crystal; symmetry; case; method; harmonic mean of the directional hole effective masses [m_0]
In5Cl9; No. 167; at 1.5 gigapascals; vdW-DF2; 1.871
Al2PAs; No. 160; in the Ga2PAs lattice; PBE+SOC; 0.302